1. Li2AuSb (space group F-43m), r2SCAN structure: r2SCAN + Boltzmann transport with a constant mean free path (remark: not checked against measurements; the lattice has imaginary phonons at 295 K in one or more functionals) orbital MR (B ⊥ I, Bλ = 100 T nm, three-axis average) 6.7 %, orbital MR (B ⊥ I, Bλ = 1000 T nm, three-axis average) 270 %, three-axis-averaged longitudinal orbital magnetoresistance at Bλ = 100 T·nm 6.2 %, three-axis-averaged longitudinal orbital magnetoresistance at Bλ = 1000 T·nm 150 %
2. TaNi2Te2 (space group Pnma), r2SCAN-relaxed structure, b < a < c: r2SCAN + Boltzmann transport with a constant mean free path (remark: not checked against measurements; without dispersion, so weakly bound layers or chains may lie too far apart) orbital MR (B ⊥ I, Bλ = 100 T nm, three-axis average) 1.1 %, orbital MR (B ⊥ I, Bλ = 1000 T nm, three-axis average) 48 %, three-axis-averaged longitudinal orbital magnetoresistance at Bλ = 100 T·nm 0.72 %, three-axis-averaged longitudinal orbital magnetoresistance at Bλ = 1000 T·nm 14 %
3. RbGa7 (space group R-3m), r²SCAN geometry: PBEsol + Boltzmann transport with a constant mean free path (remark: not checked against measurements) orbital MR (B ⊥ I, Bλ = 100 T nm, three-axis average) 3.0 %, orbital MR (B ⊥ I, Bλ = 1000 T nm, three-axis average) 76 %, three-axis-averaged longitudinal orbital magnetoresistance at Bλ = 100 T·nm 1.4 %, three-axis-averaged longitudinal orbital magnetoresistance at Bλ = 1000 T·nm 27 %
4. La2Rh7 (space group R-3m), r²SCAN geometry: LAK + Boltzmann transport with a constant mean free path (remark: not checked against measurements) orbital MR (B ⊥ I, Bλ = 100 T nm, three-axis average) 5.9 %, orbital MR (B ⊥ I, Bλ = 1000 T nm, three-axis average) 87 %, three-axis-averaged longitudinal orbital magnetoresistance at Bλ = 100 T·nm 3.1 %, three-axis-averaged longitudinal orbital magnetoresistance at Bλ = 1000 T·nm 34 %